At the HSE06+D3(BJ) level, an isolated sheet of rhombohedral Ag$_{2}$TeCl$_{6}$ in R$\bar{3}$ (number of layers: 1) shows an electron effective mass of 1.05 electron masses.